- diamond cubic elemental silicon (space group Fd-3m), C_{Si}-v_{Si} associate, charge +1, spin 1/2, about C3v symmetry, nucleus: Si with 3 Si at 2.34 to 2.37 Å, 4.34 Å from the atom with the most spin, mean of 3 alike: r2SCAN on HSE06 geometries (remark: sensitive to the k-mesh; rough, as it's sensitive to the k-mesh; the isotropic part lacks core polarization) A_iso(²⁹Si) -6.92 MHz, anisotropic ²⁹Si hyperfine constant b (A∥ = a + 2b) -1.46 MHz
- 4H-carborundum (space group P63mc), B_{Si}-v_{C} associate, 4H polytype, charge 0, spin 1/2, on the hexagonal site of C and the quasi-cubic site of Si, about Cs symmetry, nucleus: Si with 4 C at 1.88 Å, 3.04 Å from the atom with the most spin: DD-PBE0 on HSE06 geometries (remark: the isotropic part lacks core polarization) A_iso(²⁹Si) -23.7 MHz, anisotropic ²⁹Si hyperfine constant b (A∥ = a + 2b) -2.10 MHz
- zinc-blende SiGe (space group F-43m), B on Si's site next to a vacancy of Si, an ordered alloy, charge -1, spin 1, about Cs symmetry, nucleus: Si with 4 Ge at 2.40 to 2.42 Å, 4.44 Å from the atom with the most spin, mean of 2 alike: PBEsol on HSE06 geometries (remark: the isotropic part lacks core polarization) A_iso(²⁹Si) -11.4 MHz, anisotropic ²⁹Si hyperfine constant b (A∥ = a + 2b) -2.73 MHz
- alpha-quartz silicon dioxide (space group P3221), Ir_{Si}, charge +2, spin 1/2, about C2 symmetry, nucleus: Si with 4 O at 1.58 to 1.74 Å, 3.2 Å from the atom with the most spin, mean of 2 alike: PBEsol on HSE06 geometries (remark: the isotropic part lacks core polarization) A_iso(²⁹Si) -5.81 MHz, anisotropic ²⁹Si hyperfine constant b (A∥ = a + 2b) -1.03 MHz
- β-trisilicon tetranitride (space group P63/m), C_{N}-C_{Si} associate, charge +2, spin 1/2, on the N site with 3 Si at a mean 1.73 Å, about Cs symmetry, nucleus: Si with 4 N at 1.71 to 1.74 Å, 2.78 Å from the atom with the most spin, mean of 2 alike: r2SCAN on HSE06 geometries (remark: the isotropic part lacks core polarization) A_iso(²⁹Si) -72.9 MHz, anisotropic ²⁹Si hyperfine constant b (A∥ = a + 2b) -4.97 MHz
- orthorhombic disilicon dinitride oxide (space group Cmc21), v_{N}-H_{i} associate, charge -1, spin 1/2, about C1 symmetry, nucleus: Si with 1 H at 1.54 Å, 1 O at 1.66 Å and 2 N at 1.78 to 1.81 Å, with the most spin: hybrid DFT (HSE06) (remark: this charge is never the stable one; the isotropic part lacks core polarization) A_iso(²⁹Si) -332 MHz, anisotropic ²⁹Si hyperfine constant b (A∥ = a + 2b) -24.2 MHz
- HfSiO4 (space group I41/amd), B on Si's site, charge +1, spin 1, about C2v symmetry, nucleus: Si with 4 O at 1.62 to 1.63 Å, 3.53 Å from the atom with the most spin, mean of 2 alike: DD-PBE0 on HSE06 geometries (remark: a lower, rearranged state exists; the isotropic part lacks core polarization) A_iso(²⁹Si) 0.62 MHz, anisotropic ²⁹Si hyperfine constant b (A∥ = a + 2b) -0.27 MHz